Computed values

cubic ruthenium metal (Ru) (Fm-3m, no. 225), Ti_Ru at the (111) CTB
functional: DFT-r2SCAN
net atomic charge of Ti from Bader analysis, site nearest the fault plane: 1.46 e
nearest-neighbor distance of Ti on the site nearest the fault plane: 2.68 angstrom
Bader charge of Ti far from the fault: 1.46 e
Ti nearest-neighbour distance far from the fault plane: 2.705 angstrom
ΔV_rel at a site remote from the fault plane: 2.1 Å3